| Crystal | Space group | Case | Theory | Remark | Result |
|---|---|---|---|---|---|
| wurtzite GaN | P63mc | F on N's site next to Mg on Ga's site, in its lowest form at each charge | r2SCAN meta-GGA | not checked against measurements | Ω_rel for q = +1 with E_F at the valence-band maximum 7.3 Å3; ΔV_rel (q = +1, E_F = E_C) 13.0 Å3; gradient of formation energy against tensile biaxial strain, (001) plane, charge +1, p-type limit (E_F at VBM) -175 meV/%; strain sensitivity of the defect formation energy under [100] uniaxial tensile stress, signed minimum over orientations (q = +1, Fermi level at VBM) -68 meV/%; maximum strain derivative of the defect formation energy over orientations, uniaxial tension along [100], charge state +1, Fermi level at the VBM -54 meV/% |
| α-Al2O3 | R-3c | La on Al's site next to La on Al's site, in its lowest form at each charge | r2SCAN meta-GGA | not checked against measurements | Ω_rel for q = -1 with E_F at the valence-band maximum 39.0 Å3; ΔV_rel (q = -1, E_F = E_C) 31.0 Å3 |